Computed values

According to HSE06 on r2SCAN+rVV10 geometries, Hf0.5Zr0.5O2 (polar orthorhombic Pca2₁) doped with Pb on 6.25% of the cation sublattice and charge-balanced by vacancies on 3.12% of O sites (stress-free, one quasi-random Hf15Zr15Pb2O62 cell, lowest unconstrained path found for polarization reversal in 32 formula units) has a calculated energy band gap (at the transition state) of 4.2 eV. At the HSE06 level, Ge-doped wurtzite AlN with Ge on 12.5% of cation sites and charge-compensating vacancies on 4.17% of cation sites (stress-free, one quasi-random Al40Ge6N48 cell) (remark: this method missed its lab check) shows a calculated energy band gap (counting any defect levels) of 3.7 eV. At the HSE06 level, Gd,Nb-codoped polar orthorhombic ZrO2 (Pca2₁) with 3.12% Gd and 3.12% Nb on the cation sites (stress-free, one quasi-random Zr30GdNbO64 cell) (remark: not checked against measurements; 4f levels left out) shows a calculated energy band gap (counting any defect levels) of 4.8 eV. At the HSE06 on r2SCAN+rVV10 geometries level, wurtzite AlN with Sc on 25% of the cation sites, with the dopants confined to every second basal plane (stress-free, Al36Sc12N48 cell) (remark: this method missed its lab check) shows a calculated energy band gap (counting any defect levels) of 4.9 eV.